crystal & space group & theory & result \\
\hline
Hf$_2$Be$_{17}$ & R$\bar{3}$m & DFT (r2SCAN) & L* (CIELAB colour) 77; a* value 0.00; b* 3; CIELAB chroma C* 3 \\
TlScSnS3 & Cmcm & r2SCAN+rVV10 shifted to the HSE06 gap & computed absorption threshold measured from the band-gap energy 0.82 eV; direct optical absorption onset E$_{onset}$ at 10 μm⁻¹ 1.91 eV; direct optical absorption coefficient α at λ = 589 nm 25 per μm; ideal solar cell efficiency for a 0.5 μm thick absorber with direct absorption only 11.6 % \\